Crystal  System  Theory  Remark  Soft-mode frequency (E ∥ c) [cm⁻¹]  Soft-mode fraction of the ionic dielectric tensor component ε_ion,bb  Soft-mode fraction of the ionic dielectric tensor component ε_ion,cc
rutile TiO2 with 2 La for Ti and 1 O vacancy in 16 formula units  lowest arrangement found, stress-free, space group P1, the ideal rutile cell's axes a ≤ b  r²SCAN+rVV10  this method missed its lab check; the rutile cell is partly reconstructed; the rutile cell can't hold a distortion that may lower it; another form of the cell is lower in this method; the cell is polar, so this may be a frozen ferroelectric's response; undoped rutile TiO2 comes out much too soft  84  0.24  0.19